{"compound": "tetragonal Pt8Pd", "space_group": "I4/mmm", "system": "(110) slab, 5.9 Å film", "method": "r2SCAN+SOC", "work function [eV]": 5.6}
{"compound": "CaMg4Ag2", "space_group": "P42/mnm", "system": "(001) surface, 4.5 Å film", "method": "DFT (LDA)", "remark": "doubtful", "work function [eV]": 3.3}
{"compound": "Hf3ZrS2Se6", "system": "neutral selenium vacancy (site 6 of 6) in a sheet, 36-atom cell", "method": "DFT (LDA)", "work function [eV]": 5.1}
{"compound": "ScHfAg4", "space_group": "P4/mmm", "system": "(101) surface, 13.0 Å film", "method": "r2SCAN+SOC", "work function [eV]": 4.4}
{"compound": "hexagonal scandium monosulfide (ScS)", "space_group": "P6_3/mmc", "system": "(10-10) slab, 12.3 Å film", "method": "DFT (LDA)", "work function [eV]": 4.0}
{"compound": "rhombohedral Mg3TiRh4", "space_group": "R-3m", "system": "(11-20) slab, 4.3 Å film", "method": "DFT-r2SCAN", "work function [eV]": 4.2}
{"compound": "monoclinic ZnInGa", "space_group": "C2/m", "system": "(001) slab, 6.0 Å film", "method": "HSE03+SOC", "work function [eV]": 4.2}
{"compound": "Bi2SbGaTe6", "system": "substitutional arsenic impurity at the tellurium site (site 5 of 6) in a sheet, 1 in 12", "method": "DFT (LDA)", "work function [eV]": 5.4}
{"compound": "IrAl3", "space_group": "P63/mmc", "system": "(0001) surface, 3.9 Å film", "method": "DFT-r2SCAN", "work function [eV]": 3.4}
{"compound": "tetragonal YCo4Sn2Ge4", "space_group": "I-42m", "system": "(100) slab, 9.8 Å film", "method": "DFT-HSE06", "work function [eV]": 4.6}
{"compound": "YNi4ZnSn2", "space_group": "R-3m", "system": "(11-20) surface, 10.5 Å film", "method": "DFT-r2SCAN", "work function [eV]": 4.4}
{"compound": "monoclinic Ta4MoVC6", "space_group": "C2/m", "system": "(110) slab, 8.8 Å film", "method": "DFT-HSE06", "work function [eV]": 3.7}
{"compound": "orthorhombic YbPd2Si", "space_group": "Pnma", "system": "(010) slab, 3.4 Å film", "method": "DFT-PBEsol", "work function [eV]": 4.5}
{"compound": "NiSnBi", "system": "(11-20)-cut slab, about 8 Å thick (on the ordered crystal's own axes)", "method": "DFT-r2SCAN", "work function [eV]": 4.4}
{"compound": "tetragonal Nb3MoRu2", "space_group": "P4/mmm", "system": "(110) slab, 4.5 Å film", "method": "DFT-r2SCAN", "work function [eV]": 4.4}
{"compound": "tetragonal cobalt distannide (CoSn2)", "space_group": "I4/mcm", "system": "(101) slab, 8.2 Å film", "method": "DFT-PBEsol", "work function [eV]": 4.4}
{"compound": "tetragonal YAgCu", "space_group": "I4mm", "system": "(110) slab, 10.0 Å film", "method": "OFR2", "work function [eV]": 3.4}
{"compound": "hexagonal SrPtZn", "space_group": "P-6m2", "system": "(11-20) slab, 8.6 Å film", "method": "DFT-HSE06", "work function [eV]": 3.0}
{"compound": "tetragonal Sc3PdGa2", "space_group": "P4/mmm", "system": "(101) slab, 9.4 Å film", "method": "HISS", "work function [eV]": 3.6}
{"compound": "cubic YbIn3", "space_group": "Pm-3m", "system": "(111) slab, 10.5 Å film", "method": "HISS", "work function [eV]": 3.9}
{"compound": "PtCu2", "space_group": "I41/amd", "system": "(001) surface, 11.1 Å film", "method": "optB88-vdW", "work function [eV]": 5.3}
{"compound": "IrRhZnGa", "space_group": "F-43m", "system": "(110) surface, 6.3 Å film", "method": "DFT-HSE06", "work function [eV]": 4.8}
{"compound": "tetragonal BaMnRuP2", "space_group": "I-4m2", "system": "(100) slab, 7.8 Å film", "method": "DFT-r2SCAN", "work function [eV]": 3.8}
{"compound": "CrRu3", "space_group": "P-6m2", "system": "(11-20) surface, 5.3 Å film", "method": "r2SCAN+rVV10", "work function [eV]": 4.6}
{"compound": "monoclinic CoNi2Sn4", "space_group": "C2/m", "system": "(001) slab, 15.0 Å film", "method": "DFT-r2SCAN", "work function [eV]": 4.2}
{"compound": "trigonal BaMnP2Se8", "space_group": "P-3", "system": "(10-10) slab, 5.3 Å film", "method": "DFT-HSE06", "work function [eV]": 5.4}
{"compound": "Ir4Ni5", "space_group": "I4/mmm", "system": "(110) surface, 11.0 Å film", "method": "DFT-r2SCAN", "work function [eV]": 5.2}
{"compound": "rhombohedral Ta4C2N", "space_group": "R-3m", "system": "(11-20) slab, 7.8 Å film", "method": "DFT (LDA)", "work function [eV]": 3.7}
{"compound": "orthorhombic Ag2In", "space_group": "Cmcm", "system": "(001) slab, 7.2 Å film", "method": "r2SCAN+SOC", "work function [eV]": 4.3}
{"compound": "hexagonal TiNb2N3", "space_group": "P-6m2", "system": "(11-20) slab, 8.7 Å film", "method": "DFT-r2SCAN", "work function [eV]": 4.0}
{"compound": "NiAs-type cobalt(II) sulfide", "system": "(10-10) slab, 14.3 Å film", "method": "rev-vdW-DF2", "work function [eV]": 5.3, "measured": "CoS (P63/mmc): work function = 4.21 eV (powder, UPS)"}
{"compound": "hexagonal Au7Cu2", "space_group": "P-62m", "system": "(10-10) slab, 20.0 Å film", "method": "DFT-r2SCAN", "work function [eV]": 5.1}